DFT results

crystal & method & remark & adsorption energy from the free atom (negative if bound) [eV] \\
\hline
a single Hf adatom on Mg(0001) & RPBE & the same calculation in r2SCAN+rVV10 missed its lab check on metal adatoms; the adatom is partly embedded, or the surface buckles under it & -2.183 \\
single Ir adatom on 3%-biaxially-tensile-strained monolayer MoS$_{2}$ & r2SCAN+rVV10 & this method missed its lab check on metal adatoms & -3.389 \\